DFT results

low-density a-InGaZnO4 (ρ = 4.75 g/cm³), O atom (neighbours Ga at 1.88 Å (which has 3 O), Zn at 2.08 Å (4 O), In at 2.18 Å (5 O), In at 2.48 Å (6 O); 2.57 Å from the defect) at an O vacancy holding one H (charge +1; as H on metal; the missing O was bonded to 2 Ga and 1 Zn; nearest metals Ga at 1.7 Å, Ga at 1.9 Å, Zn at 2.3 Å, Ga at 3.6 Å and In at 3.8 Å)
functional: HSE06 on r²SCAN geometries
remark: such values missed their lab check; a learned potential made the glass
quadrupole coupling C_Q of ¹⁷O: 3.50 MHz
field-gradient asymmetry η: 0.86